[rev-vdW-DF2] a bilayer of α-In2Se3-type Al2Te3 (fourfold side down) on α-In2Se3-type Al2Te3 (fourfold side up) sliding from AcBbA BaAcB to AcBbA CbBaC stacking, sites lettered from the bottom, anions in capitals (remark: not checked against measurements; sensitive to the choice of valence shells; a change to the β form may be easier than sliding): sliding barrier (out of AcBbA CbBaC stacking) = 22.74 meV per unit cell, sliding barrier per area (out of AcBbA CbBaC stacking) = 1.567 meV/Å², sliding barrier (out of AcBbA BaAcB stacking) = 16.48 meV per unit cell